* PdCl2, neutral Pd vacancy in a sheet, 36-atom cell: r²SCAN+rVV10 ionisation energy 6.82 eV
* Sc3Ir3Ge2Si [P31m], neutral Sc-on-Ir antisite, 27-atom cell, from the pure elements: optB88-vdW (remark: doubtful: it includes the strain energy of another functional's geometry) formation enthalpy 0.88 eV
* PdPtAuZn [I4/mmm]: SG4 (remark: doubtful: it includes the strain energy of another functional's geometry) enthalpy of mixing ΔH_mix from the P4/mmm end members Pd2AuZn and Pt2AuZn -3.355 meV/atom
* triclinic K2Mo2O7 [P-1], point defect F_O (site 3 of 7), on 1 of 28 sublattice sites: r²SCAN total magnetization of the cell 1 μ_B, largest on-site spin moment 0.495 μ_B
* rhombohedral Co4PtNi3 [R3m]: EAM (force field) G_VRH 62.75 GPa, polycrystalline Young's modulus (Hill) 168.6 GPa, c11 285.0 GPa, c12 138.8 GPa, c13 117.0 GPa, c33 301.6 GPa
* Bi2Al4O9 [Pbam], Cr substituting for Bi, 1 in 4: SCAN+rVV10 total magnetization of the cell 3 μ_B, largest on-site spin moment 2.781 μ_B
* Y2NiIn, (110) surface slab, ~7 Å thick, indexed on the ordered crystal's axes, outermost In replaced by Al: HSE06 theoretical band gap 0.00 eV
* orthorhombic BaInP [Pnma], point defect Se_P, on 1 of 8 sublattice sites: HSE06 (remark: doubtful: it includes the strain energy of another functional's geometry) substitutional energy -0.67 eV
* monoclinic Ca2Cu2Sn [C2/c]: MACE-MPA-0 (machine-learned potential) G_VRH 22.21 GPa, polycrystalline Young's modulus (Hill) 56.69 GPa, Poisson's ratio (Voigt–Reuss–Hill average) 0.276, polycrystalline P-wave velocity 3.855 km s⁻¹, transverse elastic wave velocity in the polycrystal 2.144 km s⁻¹, θ_D from elastic constants 252.2 K
* trigonal NaCuBrI [P3m1], (11-20) slab, 10.8-Å-thick slab: HISS ionisation energy 6.02 eV
* HfIrIn [P-62m], (10-10) surface, 22.1 Å film: GGA-PBEsol mean density of states in a window of roughly ±0.2 eV centred on E_F 0.510 states/eV per atom
* CoNi2InSb [P-6m2], neutral In interstitial, 30-atom cell: HSE06 (remark: doubtful: a missing or small moment may come from starting with too little spin, or none) mean density of states in a window of roughly ±0.4 eV centred on E_F 0.489 states/eV per atom
* tetragonal InGa2As2Sb [I-4m2], (100) slab, 6.3-Å-thick slab: HSE12 E_vac − E_CBM 4.38 eV
* tetragonal Ti3Fe2Ga [P4/mmm]: SevenNet-0 (machine-learned potential) (remark: without LO-TO splitting) highest phonon wavenumber at q = 0 (without LO–TO splitting) 275 cm⁻¹
* orthorhombic ordered Hg0.25Zn0.75Se [Pmn2_1], point defect Cl_Se (site 1 of 3), on 1 of 16 sublattice sites: HSE06 theoretical largest E_g near the Fermi energy 1.440 eV, theoretical gap between the highest occupied and lowest unoccupied levels 0.000 eV
* monoclinic Hf2WAl2Ga [C2/m]: r²SCAN+SOC mean density of states in a window of roughly ±0.4 eV centred on E_F 0.535 states/eV per atom, enthalpy of mixing ΔH_mix from the R-3m end members Hf2WAl3 and Hf2WGa3 -10.19 meV/atom
* trigonal IrAgCu2Al4 [P3m1]: HSE06 mean density of states in a window of roughly ±0.4 eV centred on E_F 0.192 states/eV per atom
* rhombohedral MgLa2MoO6 [R-3], point defect Hf_La, on 1 of 6 sublattice sites: r²SCAN+rVV10 mean density of states in a window of roughly ±0.4 eV centred on E_F 0.227 states/eV per atom, spin polarization around the Fermi energy 99.95 %, total magnetization of the cell 7 μ_B, largest on-site spin moment 1.831 μ_B
* tetragonal TaW4 [I4/m], neutral point defect V_W, 25-atom supercell, Ta-rich conditions: r²SCAN+SOC (remark: doubtful: it includes the strain energy of another functional's geometry) formation enthalpy 4.20 eV
* cubic Zr [Fm-3m]: r²SCAN unit-cell parameter a 4.536 Å
* monoclinic AgBO2 [C2/m], neutral point defect V_O (site 1 of 2), 32-atom supercell: GGA-PBEsol theoretical largest E_g near the Fermi energy 1.677 eV, theoretical gap between the highest occupied and lowest unoccupied levels 1.677 eV
* rhombohedral Au2Ag3 [R-3m]: r²SCAN mean density of states in a window of roughly ±0.2 eV centred on E_F 0.255 states/eV per atom
* cubic Y4RhAl [F-43m], point defect Au_Rh, on 1 of 4 sublattice sites: r²SCAN mean density of states in a window of roughly ±0.4 eV centred on E_F 0.831 states/eV per atom
* monoclinic NbW4 [C2/m]: GGA-PBEsol mean density of states in a window of roughly ±0.2 eV centred on E_F 0.398 states/eV per atom, G_VRH 138.8 GPa, polycrystalline Young's modulus (Hill) 359.8 GPa, Poisson's ratio (Voigt–Reuss–Hill average) 0.296, polycrystalline P-wave velocity 5.276 km s⁻¹, transverse elastic wave velocity in the polycrystal 2.839 km s⁻¹